DFT results

LAK gives AlB2P2As (Imm2) a calculated widest gap near the Fermi level of 0.702 eV and a calculated gap between filled and empty levels of 0.702 eV. optB88-vdW gives F substituting for O in LiNbO2 (P63/mmc) (1 in 16) a calculated widest gap near the Fermi level of 0.432 eV and a calculated gap between filled and empty levels of 0.000 eV. PBE+D3(BJ) predicts that a neutral O-site vacancy (next to 2 Al, 1 Ga and 1 Mg) in MgGaAlO4 (Imma, No. 74) (simulation box of 28 atoms) has a calculated widest gap near the Fermi level of 2.346 eV and a calculated gap between filled and empty levels of 2.346 eV. DFT (PBEsol) gives a sheet of Bi4SeTe5 a calculated widest gap near the Fermi level of 0.804 eV and a calculated gap between filled and empty levels of 0.804 eV. HSE06@PBE predicts that MgTaNbO6 (P-421m, No. 113) has a calculated widest gap near the Fermi level of 4.371 eV and a calculated gap between filled and empty levels of 4.371 eV. r2SCAN meta-GGA gives a Bi-on-Si substitution (site 1 of 2) in ordered Hf0.5Zr0.5SiO4 (I-4m2, No. 119) (substitution level 1/6) a calculated widest gap near the Fermi level of 2.751 eV and a calculated gap between filled and empty levels of 0.960 eV. HSE06 hybrid DFT predicts that a neutral S-site vacancy (site 2 of 2) in ordered AlTe0.25Se0.25S0.5 (P3m1, No. 156) (simulation box of 72 atoms) has a calculated widest gap near the Fermi level of 0.940 eV and a calculated gap between filled and empty levels of 0.940 eV. PBE+D3 gives a neutral Si-site vacancy (site 1 of 4) in GeSi2N4 (Pm, No. 6) (simulation box of 28 atoms) a calculated widest gap near the Fermi level of 2.634 eV and a calculated gap between filled and empty levels of 0.000 eV.